{"compound": "TaSiC2", "space_group": "R3m", "system": "(11-20) surface, 8.0 Å film", "method": "DFT (PBE)", "density of states within about 0.2 eV of the Fermi level [states/eV per atom]": 0.242}
{"compound": "CoNiAl2", "space_group": "P4/mmm", "system": "(110) surface, 6.1 Å film", "method": "DFT (PBE)", "density of states within about 0.2 eV of the Fermi level [states/eV per atom]": 0.565, "spin polarisation near the Fermi level [%]": 4.57, "largest spin moment on one atom [μB]": 0.311}
{"compound": "tetragonal Fe₂CoNi", "space_group": "P4/mmm, No. 123", "method": "AM05", "density of states within about 0.2 eV of the Fermi level [states/eV per atom]": 1.230, "spin polarisation near the Fermi level [%]": -73.59, "largest spin moment on one atom [μB]": 2.732}
{"compound": "tetragonal Ba₂Sb", "space_group": "I4/mmm, No. 139", "method": "DFT-LDA", "density of states within about 0.2 eV of the Fermi level [states/eV per atom]": 0.528}
{"compound": "Zr4C3N", "space_group": "R-3m", "system": "(11-20) surface, 5.0 Å film", "method": "DFT-LDA", "density of states within about 0.2 eV of the Fermi level [states/eV per atom]": 0.510}
{"compound": "MnP-type WP", "space_group": "Pnma", "system": "(100) surface, 8.5 Å film", "method": "DFT (PBEsol)", "density of states within about 0.2 eV of the Fermi level [states/eV per atom]": 0.539}
{"compound": "trigonal La₂Pd₄CdPb", "space_group": "P3̄m1, No. 164", "system": "(101̄0) surface, t_film = 8.1 Å", "method": "revPBE", "density of states within about 0.2 eV of the Fermi level [states/eV per atom]": 0.668}
{"compound": "columbium (Nb)", "system": "slab cut parallel to the (110) plane, thickness ≈ 12 Å, V substituted for the outermost Nb", "method": "DFT (PBEsol)", "density of states within about 0.2 eV of the Fermi level [states/eV per atom]": 1.439, "spin polarisation near the Fermi level [%]": -13.89, "largest spin moment on one atom [μB]": 1.068}
{"compound": "monoclinic ordered Zr₀.₅Ti₀.₅Se₂", "space_group": "P2/m, No. 10", "system": "two-dimensional structure, 4 ML", "method": "DFT (r2SCAN)", "remark": "doubtful", "density of states within about 0.2 eV of the Fermi level [states/eV per atom]": 0.115}
{"compound": "hexagonal BiPd", "space_group": "P6₃/mmc, No. 194", "method": "PW91", "density of states within about 0.2 eV of the Fermi level [states/eV per atom]": 0.493, "mean Fermi velocity [10⁵ m/s]": 8.427}
{"compound": "tetragonal Ir₂Cu", "space_group": "I4/mcm, No. 140", "system": "(101) surface, t_film = 7.1 Å", "method": "DFT (PBEsol)", "density of states within about 0.2 eV of the Fermi level [states/eV per atom]": 1.109}
{"compound": "Ag3Al", "space_group": "Pmmn", "system": "(100) surface, 4.6 Å film", "method": "DFT-LDA", "remark": "doubtful", "density of states within about 0.2 eV of the Fermi level [states/eV per atom]": 0.464}
{"compound": "zinc-blende indium monobismuthide", "method": "rVV10", "remark": "doubtful", "density of states within about 0.2 eV of the Fermi level [states/eV per atom]": 0.112}
{"compound": "orthorhombic nickel monosilicide (NiSi)", "space_group": "Pmmn, No. 59", "system": "(001) surface, t_film = 4.7 Å", "method": "RPBE", "remark": "doubtful", "density of states within about 0.2 eV of the Fermi level [states/eV per atom]": 0.393}
{"compound": "hexagonal NbSeTe", "space_group": "P6₃mc, No. 186", "system": "two-dimensional structure, 2 ML", "method": "DFT-LDA", "density of states within about 0.2 eV of the Fermi level [states/eV per atom]": 1.040}
{"compound": "orthorhombic CoPtGeSi", "space_group": "Pmc2₁, No. 26", "system": "(010) surface, t_film = 18.1 Å", "method": "DFT (PBEsol)", "density of states within about 0.2 eV of the Fermi level [states/eV per atom]": 0.323}
{"compound": "hcp nickel", "system": "(0001) surface, t_film = 10.2 Å", "method": "DFT-LDA", "density of states within about 0.2 eV of the Fermi level [states/eV per atom]": 1.954, "spin polarisation near the Fermi level [%]": -81.06, "largest spin moment on one atom [μB]": 0.608}
{"compound": "tetragonal IrNiCuAl₃", "space_group": "P4mm, No. 99", "system": "(110) surface, t_film = 4.2 Å", "method": "DFT (r2SCAN)", "density of states within about 0.2 eV of the Fermi level [states/eV per atom]": 0.463}
{"compound": "monoclinic Si₂CGe", "space_group": "Cm, No. 8", "method": "DFT (PBEsol)", "density of states within about 0.2 eV of the Fermi level [states/eV per atom]": 0.135}
{"compound": "hexagonal NiCu", "space_group": "P6̄m2, No. 187", "method": "DFT-LDA", "remark": "doubtful", "density of states within about 0.2 eV of the Fermi level [states/eV per atom]": 0.817}
{"compound": "B33 ZrNi", "method": "DFT (r2SCAN)", "density of states within about 0.2 eV of the Fermi level [states/eV per atom]": 0.596, "mean Fermi velocity [10⁵ m/s]": 3.406}
{"compound": "monoclinic Cu₄Al₃", "space_group": "C2/m, No. 12", "system": "(100) surface, t_film = 12.7 Å", "method": "DFT (r2SCAN)", "density of states within about 0.2 eV of the Fermi level [states/eV per atom]": 0.271}
{"compound": "alpha-Sr₂CrO₄", "system": "(001) surface, t_film = 18.8 Å", "method": "DFT (PBEsol)", "density of states within about 0.2 eV of the Fermi level [states/eV per atom]": 0.388, "spin polarisation near the Fermi level [%]": 90.85, "largest spin moment on one atom [μB]": 1.484}
{"compound": "tetragonal PdIn₂", "space_group": "I4/mmm, No. 139", "method": "WC", "density of states within about 0.2 eV of the Fermi level [states/eV per atom]": 0.245, "mean Fermi velocity [10⁵ m/s]": 11.24}
{"compound": "rhombohedral LaZrBr₂", "space_group": "R3m, No. 160", "method": "PBE+D3(BJ)", "density of states within about 0.2 eV of the Fermi level [states/eV per atom]": 1.123, "mean Fermi velocity [10⁵ m/s]": 1.004}
{"compound": "tetragonal CoNiCu₂", "space_group": "I4̄m2, No. 119", "system": "(100) surface, t_film = 7.1 Å", "method": "DFT (PBEsol)", "density of states within about 0.2 eV of the Fermi level [states/eV per atom]": 1.171, "spin polarisation near the Fermi level [%]": -73.58, "largest spin moment on one atom [μB]": 1.795}
{"compound": "B2 NiAl", "space_group": "Pm-3m", "method": "PW91", "density of states within about 0.2 eV of the Fermi level [states/eV per atom]": 0.407, "mean Fermi velocity [10⁵ m/s]": 7.466}
{"compound": "monoclinic IrPt", "space_group": "C2/m, No. 12", "system": "(100) surface, t_film = 18.0 Å", "method": "rev-vdW-DF2", "density of states within about 0.2 eV of the Fermi level [states/eV per atom]": 1.359}
{"compound": "monoclinic ordered NiGe₀.₅Si₀.₅", "space_group": "P2₁, No. 4", "method": "DFT-LDA", "density of states within about 0.2 eV of the Fermi level [states/eV per atom]": 0.342}
{"compound": "monoclinic Nb₂Mo₃", "space_group": "C2/m, No. 12", "method": "DFT (r2SCAN)", "density of states within about 0.2 eV of the Fermi level [states/eV per atom]": 0.524}
{"compound": "tetragonal Y₂Pd₂Pb", "space_group": "P4/mbm, No. 127", "system": "(100) surface, t_film = 11.6 Å", "method": "DFT (PBEsol)", "density of states within about 0.2 eV of the Fermi level [states/eV per atom]": 0.532}
{"compound": "hexagonal TiMoCS", "space_group": "P6̄m2, No. 187", "method": "DFT (PBE)", "density of states within about 0.2 eV of the Fermi level [states/eV per atom]": 0.464, "shear modulus (Hill average) [GPa]": 86.20, "Young's modulus (Hill average) [GPa]": 224.6, "elastic constant C11 [GPa]": 308.6, "elastic constant C12 [GPa]": 96.68, "elastic constant C13 [GPa]": 145.6}